DFT results

- Hf2Ti2Mn3Ir in Pmmm, No. 47: r²SCAN (remark: doubtful) computed energy band gap 0.00 eV
- Pb9SnBi2 in P4/mmm: PET-OMat-S (machine-learned potential) formation energy from the elements 0.01 eV per atom
- 1T-TiS2 in P-3m1, -1% uniaxial strain along [0001]: sX-LDA computed lowest direct bandgap 1.095 eV
- CoPtMn2 in I-4m2, No. 119: r²SCAN (remark: doubtful) D(E) averaged from about 0.2 eV below to about 0.2 eV above EF 0.607 states/eV per atom, mean magnitude of the group velocity on the Fermi surface 3.832 10⁵ m/s
- anatase TiO2 in I4_1/amd, No. 141, applied [001]–[110] shear of +1.5%: HSE06 electron band mass 0.61 m_0 [lab value: unstrained TiO2 (anatase, I41/amd): electron mass 1 m_e (approximate)]
- V6IrCo in I4/mmm, No. 139: PBEsol+DMFT maximum dynamically screened moment of a d shell in the paramagnetic state 0.461 Bohr magnetons, maximum instantaneous local moment of a d shell 1.871 Bohr magnetons, mass enhancement m*/m 1.383
- Sc2TiO5 in Cmcm, No. 63: rigid-ion Morse (force field) (remark: without LO-TO splitting) maximum zone-center phonon frequency (no LO-TO splitting) 871 cm^-1
- C4H9NO2Se in P-1, No. 2, ε = +1% along [010], all other strain components zero: DD-r2SCANH computed energy band gap 6.80 eV
- Ta3B4 in Immm, No. 71: PBEsol D(E) averaged from about 0.2 eV below to about 0.2 eV above EF 0.260 states/eV per atom
- Au2Ag2Sn in C2/c: r²SCAN computed energy band gap 0.00 eV
- Hf4ZrSnN8 in Amm2, No. 38, +2.4% uniaxial deformation along [010]: r²SCAN strain energy 11.20 meV per atom, uniaxial stress (tension positive) 12.43 GPa
- Nb3Ru in Pm-3n, No. 223, -1% uniaxial deformation along [111]: r²SCAN D(E) averaged from about 0.2 eV below to about 0.2 eV above EF 0.667 states/eV per atom, strain energy 0.859 meV per atom, uniaxial stress (tension positive) -1.615 GPa
- YSc2Al2N5 in C2/m, +1% biaxial strain in the (001) plane: HSE06 computed lowest direct bandgap 2.244 eV
- C2N2Se in Pbca, No. 61: N12 (remark: doubtful: the result may have an error that comes from the set-up or the analysis) electron band mass 1.53 m_0
- Au2CuSn in Fm-3m, No. 225, under 4 GPa: rev-vdW-DF2 D(E) averaged from about 0.2 eV below to about 0.2 eV above EF 0.271 states/eV per atom, mean magnitude of the group velocity on the Fermi surface 8.919 10⁵ m/s
- Hf3ZrO8 in I-42m, No. 121, ε_biax = -2% in the (001) plane: LDA (remark: doubtful) directionally averaged hole effective mass (harmonic mean) 1.174 m_0